r2SCAN+rVV10 predicts that the (112) surface plane of intermetallic HoNiIn<sub>5</sub> [P4/mmm] (no spin) has a work function of 4.20 eV.
r²SCAN predicts that the (10-11) surface plane of intermetallic OsAl<sub>3</sub> [P6<sub>3</sub>/mmc] has a work function of 4.02 eV.
r²SCAN predicts that the (10-1) surface plane of zirconium copper silicide Zr<sub>2</sub>CuSi<sub>2</sub> [C2/m] has a work function of 3.81 eV.
GGA-PBEsol gives the (110) surface plane of intermetallic Li<sub>6</sub>Au [Cmcm] a work function of 2.81 eV.
r²SCAN predicts that the (001) surface plane of neodymium scandium germanide NdScGe [I4/mmm] has a work function of 2.41 eV.
r²SCAN predicts that the (112) surface plane of nickel zinc germanide Ni<sub>4</sub>Zn<sub>3</sub>Ge [I4/mmm] (no spin) has a work function of 4.38 eV.
r²SCAN predicts that the (40-1) surface plane of BCLa<sub>2</sub> [C2/m] has a work function of 2.52 eV.
r²SCAN gives the (10-11) surface of Y2Fe3Al [R-3m] a work function of 2.55 eV.
r2SCAN+rVV10 gives Al2 Pr1 Si2(10-11) [P-3m1] a work function of 3.52 eV.
r²SCAN predicts that the (11-20) surface plane of intermetallic Au<sub>2</sub>ZnAl<sub>2</sub> [P-3m1] has a work function of 4.69 eV.
r²SCAN gives the (201) surface plane of intermetallic Ti<sub>6</sub>InBi [Pm-3] a work function of 3.96 eV.
r2SCAN+rVV10 gives the (01-12) surface plane of zirconium nitride Zr<sub>3</sub>N<sub>2</sub> [R-3c] a work function of 3.05 eV.
r²SCAN predicts that the (010) surface of NdCrB4 [Pbam] has a work function of 3.67 eV.
r²SCAN gives the (211) surface plane of GeSiV<sub>6</sub> [Pm-3] a work function of 3.99 eV.
r²SCAN predicts that the (112) surface plane of intermetallic TaRu<sub>2</sub> [Pnma] has a work function of 4.14 eV.
r²SCAN gives the (301) surface plane of intermetallic YCu<sub>4</sub>Zn<sub>2</sub> [I4/mmm] a work function of 3.88 eV.
r²SCAN gives the (100) surface plane of L10 GaMn a work function of 3.99 eV.
r2SCAN+rVV10 predicts that the (10-17) surface plane of SbSc<sub>2</sub>Te [R-3m] has a work function of 3.82 eV.
r²SCAN predicts that the (011) surface of W2NiB2 [Immm] (no spin) has a work function of 4.69 eV.
r²SCAN gives the (041) surface plane of intermetallic CaAuIn<sub>2</sub> [Cmcm] a work function of 3.67 eV.
r²SCAN predicts that the (100) surface of BaAgInSn2 [I4mm] has a work function of 3.69 eV.
r2SCAN+rVV10 gives the (11-2) surface plane of Cu<sub>2</sub>Se<sub>2</sub>Te [C2/m] a work function of 4.94 eV.
r2SCAN+rVV10 gives the (110) surface plane of intermetallic Mg<sub>5</sub>In<sub>3</sub> [Fmmm] a work function of 3.82 eV.
r2SCAN+D4 gives the (0001) surface plane of bismuth telluride Bi<sub>10</sub>Te<sub>3</sub> [R-3m] a work function of 4.05 eV.
r²SCAN gives the (112) surface of Li8SrAl4 [I4/mmm] a work function of 3.10 eV.
r²SCAN gives the (105) surface plane of hafnium titanium nitride HfTi<sub>2</sub>N<sub>3</sub> [Immm] a work function of 2.59 eV.
r2SCAN+rVV10 gives the (013) surface of Pt2Mo-type MoNi2 [Immm] (no spin) a work function of 4.90 eV.
r²SCAN gives the (31-1) surface plane of monoclinic FeGe a work function of 4.38 eV.
r²SCAN gives the (11-20) surface plane of zirconium iron silicide ZrFe<sub>3</sub>Si<sub>2</sub> [P6/mmm] a work function of 4.12 eV.
r²SCAN predicts that the (010) surface plane of bismuth scandium telluride BiSc<sub>3</sub>Te<sub>2</sub> [Immm] has a work function of 3.44 eV.
r²SCAN gives the (011) surface plane of intermetallic Ba<sub>2</sub>Pd<sub>3</sub> [Cmce] a work function of 2.20 eV.
GGA-PBEsol gives the (118) surface plane of intermetallic Pd<sub>4</sub>Cu<sub>3</sub>Al<sub>2</sub> [I4/mmm] a work function of 4.65 eV.